Simulation summary

formula & space group & functional & elastic shear modulus [GPa] & Young's modulus [GPa] \\
\hline
Ga4SbP3 & Amm2 & r2SCAN+rVV10 & 49 & 122 \\
CaPtZn$_{2}$ & Cmcm & r2SCAN & 23 & 60 \\
CoSeI & Pmmn & r2SCAN+rVV10 & 24 & 58 \\
inverse spinel MgGa$_{2}$O$_{4}$ & Imma & r2SCAN+rVV10 & 101 & 260 \\